Crystal	Case	Functional	Remark	Result
bare TiN(100)	surface N atom (bonded to 5 Ti, and to Zr of the adsorbate; 0.1 Å above the adsorbate-free surface's top heavy atom) beside the adsorbed product of the step Zr(NMe2)4 → Zr(NMe2)3* + NMe2*, coverage 0.86 per nm²	r2SCAN on r2SCAN+rVV10 geometries	the program warned about the relaxation's electronic state; the product may have lower forms	ground-state q_Bader(N) -1.92 e; final-state Bader charge of N, including the core-hole charge -1.59 e
OH/H-terminated Si(100)-(2×1) (one of each per dimer, all OH on the same side of the dimer row)	N atom (in a molecule with no bond to the surface; bonded to H, N and C) of intact adsorbed benzotriazole, adsorption density 0.85 nm⁻²	r2SCAN on r2SCAN+rVV10 geometries	the surface is metastable, as it has a lower form	ground-state q_Bader(N) -0.87 e